| crystal | space group | theory | result |
|---|---|---|---|
| MgAl6O10 | Cm | r²SCAN shifted to the HSE06 gap | optical absorption edge at 1 μm⁻¹ (direct transitions only) 6.40 eV; theoretical offset of the absorption onset above the band gap 1.60 eV; optical absorption edge at 10 μm⁻¹ (direct transitions only) 8.06 eV; direct-transition absorption coefficient α(589 nm) 0.00 per μm; maximum theoretical PV efficiency for a 0.5-micrometer-thick absorber (direct absorption only) 0.0 % |
| CrH16C8O2Br2 | P-1 | r²SCAN+rVV10 | B/G ratio 1.79; longitudinal wave speed cL 3.61 km/s; speed of sound (transverse waves) 2.05 km/s; mean acoustic wave velocity 2.28 km/s; TD 324 K; κL,min 0.98 W m-1 K-1 |
| LaY4Bi5 | Immm | r²SCAN+rVV10 | density of states at the Fermi level 0.11 per eV per atom |
| Ti6CTe | R-3m | r²SCAN | resistivity–mean free path product along the worst axis 24.0 ×10⁻¹⁶ Ω m² |
| Li7Pb2 | P-3m1 | r²SCAN | minimum Li–Li interatomic distance 2.75 Å; first-neighbor distance r(Li–Pb) 2.82 Å |
| Fe3Pt5 | C2/c | r²SCAN | density of states at the Fermi level 0.50 per eV per atom |
| YScPdAu | F-43m | r²SCAN | Y 4d contribution to N(EF) in states per eV per Y atom 0.71; Sc 3d contribution to N(EF) in states per eV per Sc atom 0.88; Pd 4d contribution to N(EF) in states per eV per Pd atom 0.22; Au 5d contribution to N(EF) in states per eV per Au atom 0.11 |
| Cs2CrTiS4 | Fddd | r²SCAN+rVV10 | formation energy per atom -1.4 eV/atom |